Simulation summary

rutile SnO₂ (space group No. 136), yttrium at the tin position (Y_Sn), charge +1, spin 1, about C2v symmetry, nucleus: Sn with 6 O at 2.04 to 2.08 Å, 4.76 Å from the atom with the most spin, mean of 4 alike / r2SCAN on HSE06 geometries (remark: the isotropic part lacks core polarization) / a_iso(¹¹⁹Sn): 16.6 MHz / axial component b of the tin-119 hyperfine tensor (A∥ = A_iso + 2b): -0.32 MHz